DFT results

Within LC-ωPBE, Ag2CdGeS3Se (Cm) is found to have a calculated band gap of 6.4 eV.

Within GFN1-xTB (tight binding), InAl4P4As (R3m, no. 160) (+1% uniaxial strain along [1-100]) is found to have an energy relative to the unstrained cell of 0.589 meV/atom and a uniaxial stress, positive in tension of 0.851 GPa.

Within MACE-MPA-0 (machine-learned potential), Ga4BAs5 (R3m, no. 160) (+0.5% uniaxial strain along [11-20]) is found to have an energy relative to the unstrained cell of 0.157 meV/atom and a uniaxial stress, positive in tension of 0.466 GPa.

Within hybrid DFT (HSE06), In3Al3Sb2As4 (P3m1) is found to have a volume of 28 Å³/atom.

MgAg3 (Pmmm, no. 47) was studied in LAK (remark: doubtful: it includes the strain energy of another functional's geometry), where its energy of formation equals 0.0 eV/atom.

TaRhPb (F-43m, no. 216) was studied in MS-PBEl, where its energy of formation equals -0.1 eV/atom.

Within r²SCAN+D3(BJ), Cd4Se3Te (Pmm2, no. 25) is found to have a volume of 30 Å³/atom.

Within DFT-LDA, BeCdSSe (Pmc21) is found to have a hole mass (harmonic mean over directions) of 0.407 m_e.

IrCuGaAl (Cmme, no. 67) was studied in hybrid DFT (HSE06), where its density of states within about 0.2 eV of the Fermi level equals 0.062 states/eV per atom.

Within evGW0@r²SCAN, CaMgBiBr (R-3m) is found to have a calculated band gap of 2.3 eV.

Experimentally, CoSi2 (Fm-3m) has a Debye temperature of 520 K (calorimetric, low-temperature specific heat). Within DFT (PBEsol), CaF2-type CoSi2 is found to have a longitudinal speed of sound in a polycrystal of 7.729 km/s, a transverse speed of sound in a polycrystal of 4.004 km/s and an elastic Debye temperature of 575.1 K.

Within SG4, Al3BN2P2 (Cm, no. 8) (remark: doubtful: the gap is so narrow that the bands may be inverted) is found to have a hole mass (harmonic mean over directions) of 0.359 m_e.

Within DFT (r2SCAN), Hg5Se2Te3 (R3m, no. 160) (+0.75% uniaxial strain along [1-100]) is found to have a mean transverse strain of -0.277 %.

Within DFT (PBEsol), ZrSi3C4 (P-4m2) (remark: doubtful) is found to have a mean electronic relative permittivity of 10.71 and a long-wavelength refractive index (mean over directions) of 3.272.

AsPTe3 (P2/m) was studied in DFT-LDA, where its highest zone-centre vibration of the computed cell equals 263.2 cm⁻¹.

LiSrP (Cmcm) was studied in PET-OMAD-S (machine-learned potential), where its elastic Debye temperature equals 390.1 K.